DFT results

[RPBE//rev-vdW-DF2] Al(CH3CH(CH2)CH3)Cl adsorbed on Al/Cu-terminated θ-CuAl2(101) (remark: the same calculation in rev-vdW-DF2 missed its lab check): formation energy (against Al(s), CH4(g), HCl(g) and H2(g)) = 1.80 eV
[RPBE//rev-vdW-DF2] CH3O adsorbed on Ir(211) precovered with 1.6 (EtCp) per nm², 1.82 nm² cell (remark: the same calculation in rev-vdW-DF2 missed its lab check on clean surfaces): formation energy (against CH4(g), H2O(g) and H2(g)) = 1.13 eV
[HSE06] interstitial O near the interface of amorphous Al2O3 on bixbyite In2O3(001), 7.5 Å into the bixbyite In2O3 from interface 1, bonded to 1 In + 2 O at charge +2, bonded to 4 In at charge -2, Fermi level at the VBM of bixbyite In2O3, against O2 molecules (remark: one site in one model; not converged with the cell's size; not checked against measurements): formation energy (charge +2) = -0.34 eV
[r2SCAN] O_i defect in amorphous Ga-Zn oxide, cation ratio Ga:Zn = 1:1, site hosting a peroxide anion at net defect charge 0, cation–O distances 1.93 Å (Ga) and 2.02 Å (Zn) for one atom, 1.96 and 1.96 Å (both Zn) for the other, electron chemical potential at the CBM, ½O2 reference state (remark: a learned potential made the glass; not checked against measurements, and a related check on crystals missed; a single hole may be bound too weakly; one site in one model; may include the glass's own relaxation): formation energy (charge -1) = 0.00 eV
[rev-vdW-DF2] atomic H adsorbed on Si-terminated NiSi2(111) precovered with 5.2 CH2CHCH2 per nm², 1.15 nm² cell (remark: this method missed its lab check on clean surfaces; the surface itself rearranges; the layer has a lower arrangement that the search missed; the search may have missed a lower arrangement of the layer): formation energy (against H2(g)) = -0.61 eV, change in adsorption energy from the clean surface (positive if weaker) = -0.32 eV
[HISS] H_i defect in amorphous In-Sc oxide, cation ratio In:Sc = 5:1, mean across sites, E_F at CBM, reservoir ½H2 (remark: a learned potential made the glass; not checked against measurements; some of its traps are shallow in r2SCAN, and may ionise in a larger cell): formation energy (charge -1) = 0.44 eV
[r²SCAN+rVV10//rev-vdW-DF2] cyclo[C(CH3)(SiI)CHCHCHCH] adsorbed on Sc/Si-terminated ScSi(010) (axes c < a < b) (remark: the same calculation in rev-vdW-DF2 missed its lab check; some starts fell apart, so it may be short-lived): formation energy (against CH4(g), SiH4(g), HI(g) and H2(g)) = 5.97 eV
[optB88-vdW//rev-vdW-DF2] CCCCHCHCH ring adsorbed on Si/Ti-terminated Ti5Si3(0001) (remark: the same calculation in rev-vdW-DF2 missed its lab check; the program warned about an electronic state): formation energy (against CH4(g) and H2(g)) = 5.45 eV